Computed values

HSE06-D3(BJ)//r2SCAN+rVV10 gives the reaction Cl* + H* → HCl(g) (recombinative desorption) at the two atoms of one dimer (Si-Cl and Si-H) on otherwise H-covered 2×1 Si(001) under an in-plane strain of −3.0% (in-plane supercell area 2.22 nm²) (remark: not checked against measurements) an energy of reaction to the separated products of 3.02 eV, an energy of reaction to the adsorbed products (desorption not included) of 2.68 eV and an E<sub>des</sub> of the gaseous product of 0.34 eV.
r2SCAN+rVV10//rev-vdW-DF2 predicts that CH<sub>2</sub>C(C)CH<sub>2</sub>(a) → CH<sub>2</sub>C(C)CH(a) + H(a) on the Mo(111) facet (remark: the same calculation in rev-vdW-DF2 missed its lab check) has an activation energy (E<sub>a</sub>) relative to the adsorbed reactant state of 0.52 eV.
r2SCAN+rVV10 predicts that Ge(100)-p(2×2) + 1.6 Cl/nm², adsorbed on the bare buckled-dimer surface (1.28 nm² slab cell) (remark: from a provisional projection) has a mean Cl-Ge ICOHP for added Cl bonded to 1 Ge of -6.15 eV and a mean Cl-Ge bond order (ICOBI) for added Cl bonded to 1 Ge of 0.87.
DD-PBE0 on HSE06 geometries predicts that interstitial C in monoclinic HfO2 (P21/c) (charge +3, spin 1/2, about C1 symmetry, nucleus: O with 4 Hf at 2.10 to 2.29 Å, 2.44 Å from the atom with the most spin) (remark: this charge is never the stable one) has a ¹⁷O A<sub>iso</sub> of -22.2 MHz, a ¹⁷O dipolar hyperfine coupling T (A∥ = a<sub>iso</sub> + 2T) of -6.73 MHz, an oxygen-17 quadrupole coupling constant (QCC) of -1.26 MHz and an integrated spin magnetization in the atom's Voronoi volume of 0.045 electrons.
PBEsol ΔSCF on HSE06 geometries gives a Hf atom (bonded to 6 O at 1.96 to 2.17 Å; 1.4 Å into the amorphous HfO2 from the SiO2/HfO2 interface nearest the channel's lower face) in a stack of HfO<sub>2</sub>/SiO<sub>2</sub>/Si(110) (remark: atoms' shifts narrowly missed their lab check; one small model of the interface; a final state kept from drawing electrons into an empty level; the frozen core made Hf's shifts 21% too large in test molecules) a Hf 4f chemical shift from the average binding energy in the bulk-like region of the amorphous HfO<sub>2</sub> of 0.07 eV, a Hf 4f BE shift due to initial-state effects, relative to the average BE inside the a-HfO<sub>2</sub> layer of -0.05 eV and a core-hole screening contribution to the Hf 4f shift with respect to the average line in the interior of the amorphous HfO<sub>2</sub> of 0.12 eV.
HSE06 (relaxed in HSE06) predicts that O interstitial in low-density amorphous InGaZnO<sub>4</sub> (5.53 g/cm³) (O_a–O_b peroxo species when q = 0, r(O_a–Zn) = 1.96 Å, r(O_a–In) = 2.13 Å, r(O_b–In) = 2.18, 2.24, 2.33 Å) (remark: a learned potential made the glass; not checked against measurements, and a related check on crystals missed; one site in one model; includes a lasting rearrangement of the glass) has a (-/0) level's depth below the conduction band minimum of 0.17 eV, a (2-/-) level's depth below the conduction band minimum of 1.31 eV, a (2-/0) level relative to the valence band maximum of 1.91 eV, an acceptor ionization energy (-/0) of 2.48 eV and a (2-/-) level relative to the valence band maximum of 1.34 eV.
LAK + Boltzmann transport predicts that clean, flat Si-terminated C40-VSi<sub>2</sub>(10-10) surface (cut with its top layer 0.64 Å above the next (Si) layer, termination variant 1, primitive surface cell) (remark: the same calculation in r2SCAN missed its lab check on pure metals) has a degree of diffuse electron scattering, 1 - p (0 when purely specular) of 0.326, a current-direction-averaged slope of film resistivity versus inverse thickness per surface, thick-film limit of 9.56 μΩ cm nm, a (ρ<sub>film</sub> − ρ<sub>0</sub>)·t/2 for a thick film with two identical surfaces, j ∥ [1-210] of 10.90 μΩ cm nm, a (ρ<sub>film</sub> − ρ<sub>0</sub>)·t/2 for a thick film with two identical surfaces, j ∥ [0001] of 8.22 μΩ cm nm, a diffuse scattering fraction 1 - p before relaxation (0 for specular scattering) of 0.299 and a thickness-normalized surface resistivity contribution, Δρ·t per surface, thick film, hypothetical perfectly diffuse surface of 29.31 μΩ cm nm.
PBEsol on HSE06 geometries gives N on C's site next to interstitial O in 4H-SiC (P63mc) (4H polytype, charge 0, spin 1/2, on the quasi-cubic site of C, about Cs symmetry) (remark: this charge is never the stable one) a total net spin on carbon atoms of 0.28 electrons, a total net spin on nitrogen atoms of 0.05 electrons, a total net spin on oxygen atoms of 0.01 electrons and a total net spin on silicon atoms of 0.66 electrons.